DFT results

indium phosphide, defect pair of a vacant In site and Sn replacing In (VIn–SnIn), charge -2, atom: Sn with 4 P at 2.49 to 2.55 Å, part of the defect by r²SCAN ΔSCF (remark: such values missed their lab check, which had only other elements; one k-point can split like atoms by about 0.3 eV) => ΔE_B(Sn 3d) relative to Sn_In (q = +1) -0.88 eV, initial-state component of the Sn 3d XPS chemical shift, referenced to tin substituting for indium in the +1 charge state -0.88 eV, final-state relaxation contribution to the Sn 3d BE shift (reference: Sn on the In sublattice at charge +1) 0.00 eV